Computed values

gaseous MoH4, name: molybdenum tetrahydride by ωB97M-V without VV10//ωB97X-D3(BJ) (remark: not checked against measurements) → average static electronic dipole polarizability 7.34 Å³
gaseous Fe(O2CH)2, name: bis(formato)iron by ωB97M-V without VV10//ωB97X-D3(BJ) (remark: not checked against measurements) → average static electronic dipole polarizability 8.42 Å³